With r2SCAN+rVV10, we obtain for amorphous Ge29Ga14Se40Te17 (remark: a learned potential made the glass; this method failed its lab check; its conductivities tend to be low) a κ<sub>AF</sub> at 100 K of 0.162 W/(m·K), a κ<sub>AF</sub> at 150 K of 0.174 W/(m·K), a κ<sub>AF</sub> at 200 K of 0.178 W/(m·K), a κ<sub>AF</sub> at 250 K of 0.181 W/(m·K), a κ<sub>AF</sub> at 400 K of 0.183 W/(m·K) and a κ<sub>AF</sub> at 500 K of 0.184 W/(m·K).